Calculated properties

At the r²SCAN+rVV10 level, Tl3Ca4O9 (space group C2/m, No. 12) shows a magnetic moment per atom of 0.06 μB/atom.